Calculated properties

Ba6MgIn3 [P21/m] by r²SCAN => electrons per atom (filled shells, Ba 5p) 6.0, band centre from the Fermi level (filled shells, Ba 5p) -14.33 eV, electrons per atom (filled shells, In 5s) 1.7, band centre from the Fermi level (filled shells, In 5s) -4.89 eV, electrons per atom (filled shells, In 5p) 3.1, band centre from the Fermi level (filled shells, In 5p) -0.86 eV
BaSn2O3 [Pnn2, #34] by r²SCAN shifted to the HSE06 gap => computed onset above band gap 0.81 eV, onset of direct absorption at 10 per μm 2.29 eV, direct absorption at 589 nm 2.2 per μm, efficiency of an ideal solar cell 0.5 μm thick by direct absorption 11.4 %
Ti3VRu2 [P4/mmm, #123] by r²SCAN => resistivity times mean free path along worst axis 24.2 ×10⁻¹⁶ Ω m²
Y2C [Cmcm] by r²SCAN => magnetisation 0.023 T, spin polarisation at Fermi level -8 %
CaRhGa4 [Cmcm, #63] by r²SCAN => plasma frequency 4.92 eV, rms Fermi velocity 6.75 ×10⁵ m/s, resistivity times mean free path 14.5 ×10⁻¹⁶ Ω m², lowest plasma frequency 4.24 eV, highest plasma frequency 6.03 eV, resistivity times mean free path along best axis 9.60 ×10⁻¹⁶ Ω m²
Y2Mn4Al3C3 [C2/c] by r²SCAN => nearest neighbours (Mn–C) 1.96 Å, nearest neighbours (Y–C) 2.41 Å, nearest neighbours (Al–Al) 2.68 Å
C4H16Ga2MnN4S4 [C2/c, #15] by r²SCAN+rVV10 => electron effective mass 7.50 electron masses
Bi2Sn3S6 [C2/m, #12] by r²SCAN+SOC => valence spin splitting 0.00 meV, valence spin splitting coefficient α 0.00 eV Å, conduction spin splitting 0.00 meV, conduction spin splitting coefficient α 0.00 eV Å
Zr2VB6 [P6/mmm] by r²SCAN => volume 9.6 Å³ per atom
MnWO3Cl2 [Cmcm, #63] by r²SCAN+U shifted to the HSE06 gap => refractive index at long wavelengths 2.00, electronic permittivity 3.99, refractive index at 589 nm 2.06, birefringence at long wavelengths 0.111, birefringence at 589 nm 0.129, Abbe number 21
Y3NS3 [P21/c] by r²SCAN => field gradient Vzz (N) 1.12 ×10²¹ V/m², field gradient's asymmetry (N) 0.18, quadrupole coupling size (N) 0.554 MHz, highest NQR line (N) 0.441 MHz
Y4SnTe2Se [P2/m, #10] by r²SCAN+rVV10 => volume 28.0 Å³ per atom